Calculated properties

Formula & Functional & Remark & Result \\
\hline
Pd (110) grown on InGaO₃ (11-20), coincidence cell 2 & r2SCAN+rVV10 & this method failed a lab check: work of separation & work of separation (WoS) 1.73 J/m² \\
GaSb (111)A grown on BaAl₂O₄ (0001) & r2SCAN+rVV10 & - & work of separation (WoS) 0.985 J/m²; d_min (film–substrate) 1.96 Å; interface dipole potential step ΔV 2.74 eV \\
film of In (101) on MgTiO₃ (0001) (ilmenite structure) & r2SCAN+rVV10 & this method failed a lab check: a work of adhesion's change between two substrates & interfacial cleavage energy 0.650 J/m²; interfacial work of adhesion (bounded above by 2γ of the metal) 0.648 J/m²; equilibrium wetting angle θ_eq 75.3 degrees \\
Mg (10-11) grown on ScGe₂ (001), coincidence cell 4 & r2SCAN+rVV10 & - & work of separation (WoS) 1.64 J/m²; d_min (film–substrate) 2.49 Å; contact potential -0.415 eV \\